Simulation summary

1. La4Sb3O4 [Amm2]: r²SCAN visible light transmission (VLT) through a 10 nm film 61 %
2. BaYFe4O7 [C2]: r²SCAN+U shifted to the HSE06 gap linear absorption coefficient (direct transitions, 589 nm) 4.6 per μm
3. Pd5AuAl3 [P63/mcm]: r²SCAN electric field gradient Vzz at Au -14.8 ×10²¹ V/m², gold electric field gradient (EFG) asymmetry parameter 0.00, modulus of the gold nuclear quadrupole coupling e²Qq/h 196 MHz, highest nuclear quadrupole resonance frequency of gold 98.0 MHz
4. Cu2MgMnS4 [I-42m]: r²SCAN 298 K rms displacement ⟨u_c²⟩^(1/2) of sulfur atoms 0.114 Å, rms displacement of S perpendicular to c at 298 K 0.115 Å